DFT results

At the ωB97M-V//r²SCAN+rVV10 level, MoO2Cl2 adsorbed on a full inhibitor layer of pyridine (bound by pyridine → pyridine*; 2.1 per nm²) on a-SiO₂ with a surface OH coverage of 4.1 per nm² (1.45 nm² of surface per supercell) (remark: not checked against measurements; one patch of a glass that a learned potential made; the slab has a lower form) shows a molecular E_ads, negative for exothermic adsorption of -1.15 eV.